First-principles data

## reduced-density amorphous InGaZnO<sub>4</sub> (ρ = 5.53 g cm⁻³), O atom (bonded to 1 In, 1 Ga and 1 Zn; 3.26 Å from the defect) at an O vacancy (charge +2; the missing O was bonded to 2 In and 2 Ga; nearest metals In at 2.3 Å, Ga at 2.5 Å, In at 2.6 Å, Ga at 3.0 Å and Ga at 3.3 Å)
r2SCAN results
remark: such values missed their lab check; a learned potential made the glass
¹⁷O quadrupole coupling constant (C_Q): 5.38 MHz
η<sub>Q</sub>: 0.42